Crystal	Space group	Method	Remark	Enthalpy of formation [eV atom⁻¹]
trigonal Ru-Ir-Ni compound Ru₅Ir₂Ni₃	P3m1, #156	HSE06	doubtful	-0.01
tetragonal Ta-W compound Ta₃W₅	P4/mmm, #123	HSE06	doubtful: it includes the strain energy of another functional's geometry	-0.12
trigonal Ti-Nb-Mo compound TiNb₂Mo₆	P3̄1m, #162	TM	-	-0.09
Cu3GaAl2Se6	C2	r²SCAN+D3(BJ)-ATM	-	-0.68